Simulation summary

Experimentally, MnF3 (C2/c) has a cohesive energy of 4.12 eV per atom (heats of formation). Experimentally, MnF3 (triclinic, distorted rhombohedral, P-1) has a density of 3.66 g/cm³ (powder, X-ray diffraction).
Q: What does DFT (r2SCAN) give for MnF3 (manganese(III) fluoride) (space group R-3c, No. 167)?
A: The calculated density is 3.41 g/cc, the energy relative to competing phases is -83 meV per atom, the E_coh per atom is 4.31 eV/atom and the Fermi-level density of states is 0.14 per eV per atom.

Measurements on Na2S (Fm-3m) find a cohesive energy of 2.94 eV per atom (heats of formation). Measurements on Na2S (fluorite, Fm-3m) find a density of 1.86 g/cm³ (pycnometric).
Task: estimate the DFT (r2SCAN) result for Na2S (space group P63/mmc).
Answer: calculated density 2.15 g/cc, energy relative to competing phases 97 meV per atom and E_coh per atom 2.88 eV/atom

Q: What does hybrid DFT (HSE06) give for KLiTe (space group P63/mmc)?
A: The theoretical lowest direct bandgap is 3.17 eV.

Q: What does hybrid DFT (HSE06) give for the cesium yttrium magnesium fluoride CsYMgF6 (space group F-43m, No. 216)?
A: The theoretical lowest direct bandgap is 9.40 eV and the calculated density is 3.91 g/cc.

Task: estimate the r2SCAN+U result for ZnMnO2 (space group P41212).
Answer: net magnetic moment μ 0.00 μB per atom

Q: What does DFT (r2SCAN) give for KMgPO4 (potassium magnesium phosphate) (space group I-4, No. 82)?
A: The theoretical lowest direct bandgap is 5.53 eV.

Task: estimate the DFT (r2SCAN) result for Fe3Rh (space group Pm-3m).
Answer: formation energy per atom -0.01 eV/atom

Task: estimate the r2SCAN+U result for Fe2OF4 (space group P2/m, No. 10).
Answer: theoretical lowest direct bandgap 3.28 eV